First-principles data

Q: What does ΔSCF with r²SCAN (spin-purified singlet) give for the center formed by B→C substitution at (0,1) and (1,2), N→C at (0,1) and (1,2), N→O at (-1,1) and B→Be at (-1,1) in (+1, 0)%-strained hexagonal BN?
A: The zero-phonon line is 2.820 eV.